Simulation summary

compound & symmetry & case & functional & remark & result \\
\hline
monoclinic In2CuCl4 & C2/m & - & r2SCAN+rVV10 & - & near-Fermi-level density of states (DOS, window half-width ≈ 0.2 eV) 0.393 states/eV per atom \\
tetragonal Cu4Ti3 & I4/mmm & -0.5% uniaxial strain along [001] & MACE-MPA-0 (machine-learned potential) & without LO-TO splitting & highest-frequency Γ mode without LO–TO splitting 286 cm^-1 \\
cubic YNa3O3 & Pm-3m & - & OFR2 & - & heat of formation -2.2 eV atom⁻¹ \\
K2Na2ZrSe4 & C2/m & - & DFT-HSE06 & - & calculated Eg (direct) 1.832 eV \\
cubic GaCuPtIr & F-43m & - & DFT-HSE06 & - & near-Fermi-level density of states (DOS, window half-width ≈ 0.2 eV) 0.258 states/eV per atom; ⟨vF⟩ 8.439 10⁵ m/s; polycrystalline shear modulus in the Voigt-Reuss-Hill approximation 80.81 GPa; isotropic Young's modulus in the Voigt–Reuss–Hill (VRH) scheme 217.0 GPa; second-order elastic constant C11 292.7 GPa; second-order elastic constant C12 198.3 GPa \\
B33 TiNi & - & -1% biaxial strain in the (001) plane & DFT-HSE06 & - & near-Fermi-level density of states (DOS, window half-width ≈ 0.2 eV) 0.251 states/eV per atom; ⟨vF⟩ 4.009 10⁵ m/s; strain-induced change in total energy 1.590 meV per atom; mean in-plane stress (negative in compression) -2.234 GPa \\
monoclinic ZrSHBr & Cm & - & DFT (LDA) & - & cell volume per atom 17 Å3/atom \\
Ta4GeC2P & P-6m2 & - & HISS & - & near-Fermi-level density of states (DOS, window half-width ≈ 0.2 eV) 0.172 states/eV per atom \\
PdSn2 & Fm-3m & - & PET-OMAD-S (machine-learned potential) & - & polycrystalline shear modulus in the Voigt-Reuss-Hill approximation 14.30 GPa; isotropic Young's modulus in the Voigt–Reuss–Hill (VRH) scheme 40.67 GPa; second-order elastic constant C11 115.8 GPa; second-order elastic constant C12 73.12 GPa; second-order elastic constant C44 10.89 GPa; Poisson's ratio νH in the Hill approximation 0.422 \\
tetragonal Ga3CuAs2Se2 & P-4m2 & - & PET-MAD-S 1.6 (machine-learned potential) & without LO-TO splitting & highest-frequency Γ mode without LO–TO splitting 269 cm^-1 \\
ZnTe & P6422 & +1.2% biaxial strain in the (11-20) plane & bond-order (force field) & doubtful: it relaxed to a cell whose proportions differ from the given one's by over 8% & softest optical mode frequency at q = 0 (negative if unstable) 39.82 cm^-1 \\
trigonal TiBaP2S8 & P-3 & +4.5% biaxial strain in the (0001) plane, other dimensions held & DFT-PBEsol & doubtful & ε(0) 34 \\